Simulation summary

C (111) (diamond structure)/TiAl (101) interface by r2SCAN+rVV10 with HSE06 band edges → Φ$_{Bn}$ 4.01 eV
GaSb$_{0.1875}$As$_{0.8125}$–AlAs heterointerface on Al$_{0.875}$Ga$_{0.125}$As(001) by HSE06+SOC → conduction band offset ΔE$_c$ (positive if lower in GaSb0.1875As0.8125) 0.113 eV, valence band offset ΔE$_v$ (positive if lower in AlAs) 0.897 eV, theoretical E$_g$(GaSb0.1875As0.8125) 0.982 eV, theoretical E$_g$(AlAs) 1.991 eV
Fm-3m GeTe(100) on Fm-3m SrO(100) by r2SCAN+rVV10 → interfacial work of separation 0.66 J/m^2, shortest interatomic distance across the interface 1.86 angstrom, interface dipole potential 2.00 eV
film of Si (111) [Fd$\bar{3}$m] on YF$_3$ (101) [Pnma] by r2SCAN+rVV10 → shortest interatomic distance across the interface 1.74 angstrom
Hf$_{0.8}$Al$_{0.2}$O$_{1.9}$/InP by r2SCAN with hybrid band edges (remark: a learned potential made the glass; this method failed its lab check) → ΔE$_c$ (Hf$_{0.8}$Al$_{0.2}$O$_{1.9}$ minus InP) 2.784 eV, ΔE$_v$ (barrier for holes from InP into Hf$_{0.8}$Al$_{0.2}$O$_{1.9}$) 2.277 eV
HfSiO$_4$ (100) (zircon structure)/Co (0001) interface by r2SCAN+rVV10 with HSE06 band edges → Φ$_{Bn}$ 2.69 eV
film of MgB$_9$N (0001) [R$\bar{3}$m] on BeO (0001)A [P6$_3$mc] by r2SCAN+rVV10 → interfacial work of separation 2.23 J/m^2, shortest interatomic distance across the interface 1.56 angstrom, interface dipole potential 0.24 eV
film of Si$_3$N$_4$ on Si (111), slab 3 of 3 by r2SCAN+rVV10 (remark: an idealized interface; not checked against measurements) → static (relaxed-ion) inverse interfacial capacitance 2.2 m²/F, additional equivalent oxide thickness (EOT) including ionic relaxation 0.8 angstrom
Ta$_5$Si$_3$/Si (001) metal-semiconductor junction, with interfacial H by r2SCAN with HSE06 band edges (remark: this method failed its lab check) → Φ$_{Bn}$ 0.48 eV, Φ$_{Bp}$ 0.64 eV
amorphous SiO$_2$/largely crystalline HfO$_2$ with a layer of Zr-Sc oxide containing 75% Zr and 25% Sc by r2SCAN (remark: a learned potential made the glass) → V$_t$ shift -0.095 V, added thickness 2.513 angstrom, formation energy E$_f$ per cation (crystalline oxide reference) 0.353 eV
P42/mnm MgF2(110) on P42/mnm SnO2(100) by r2SCAN+rVV10 → interfacial work of separation 0.77 J/m^2, shortest interatomic distance across the interface 1.96 angstrom, interface dipole potential -0.06 eV
VPd$_3$/ZnO (0001) metal-semiconductor junction by r2SCAN → interface energy per unit area 0.78 J/m^2
film of HoTe (100) [Fm$\bar{3}$m] on Ge$_4$As$_2$Te$_7$ (0001) [R$\bar{3}$m] by r2SCAN+rVV10 (remark: this method failed a lab check: work of separation) → interfacial work of separation 0.53 J/m^2
film of CaF$_2$ (110) [Fm$\bar{3}$m] on KAuO$_2$ (011) [Pmmm] by r2SCAN+rVV10 with HSE06 band edges → valence band offset ΔE$_v$ (positive if lower in KAuO$_2$) -3.70 eV, conduction band offset ΔE$_c$ (positive if lower in KAuO$_2$) 2.89 eV
In0.75Al0.25P/ZnS0.4375Te0.5625 on InP(110) by HSE06+SOC → valence band offset ΔE$_v$ (positive if lower in ZnS$_{0.4375}$Te$_{0.5625}$) -0.121 eV, theoretical E$_g$(In$_{0.75}$Al$_{0.25}$P) 1.668 eV, theoretical E$_g$(ZnS$_{0.4375}$Te$_{0.5625}$) 1.800 eV
Sb/AlAs (110) metal-semiconductor junction by r2SCAN with HSE06 band edges (remark: this method failed a lab check: a barrier's change between two contacts on one III–V crystal; this method failed a lab check: a barrier's change between two nitrides or other such compounds on Si or Ge) → Φ$_{Bn}$ 0.83 eV, Φ$_{Bp}$ 1.16 eV
Co (110) [Fm$\bar{3}$m] on GeTe (11$\bar{2}$0) [R3m] by r2SCAN+rVV10 with HSE06 band edges (remark: this method failed a lab check: a barrier's change between two metals on one substrate) → Φ$_{Bn}$ 0.39 eV
YMg (110) [Pm$\bar{3}$m] on InAs (110) [F$\bar{4}$3m] by r2SCAN+rVV10 with HSE06 band edges (remark: this method failed a lab check: a barrier's change between two metals on one substrate) → Φ$_{Bn}$ -0.58 eV, Φ$_{Bp}$ 0.87 eV
RuGa/AlGaAs$_2$ (110) metal-semiconductor junction by r2SCAN with HSE06 band edges (remark: this method failed its lab check) → Φ$_{Bn}$ 0.96 eV, Φ$_{Bp}$ 0.78 eV
film of ZnP$_2$ (001) [P4$_3$2$_1$2] on TiS$_2$ (0001) [P$\bar{3}$m1] by r2SCAN+rVV10 → interfacial work of separation 0.42 J/m^2, shortest interatomic distance across the interface 2.37 angstrom, interface dipole potential -1.23 eV
film of AuI (001) [P4$_2$/ncm] on Rb$_2$S$_5$ (001) [P2$_1$2$_1$2$_1$] by r2SCAN+rVV10 with HSE06 band edges → valence band offset ΔE$_v$ (positive if lower in Rb$_2$S$_5$) 0.03 eV, conduction band offset ΔE$_c$ (positive if lower in Rb$_2$S$_5$) -0.62 eV
amorphous AlBO3 on InGaP2 by r2SCAN (remark: a learned potential made the glass; this method failed its lab check) → gate dielectric density 2.265 g/cm³, high-frequency dielectric constant of the insulator 2.307
film of ZnRh$_2$O$_4$ (111) [Fd$\bar{3}$m] on MoSe$_2$ (0001) [P6$_3$/mmc] by r2SCAN+rVV10 with HSE06 band edges → valence band offset ΔE$_v$ (positive if lower in MoSe$_2$) -0.60 eV, conduction band offset ΔE$_c$ (positive if lower in MoSe$_2$) 0.93 eV
amorphous Hf0.8Ta0.2O1.28N0.55 on 4H-SiC by r2SCAN (remark: a learned potential made the glass) → gate dielectric density 9.264 g/cm³, high-frequency dielectric constant of the insulator 5.104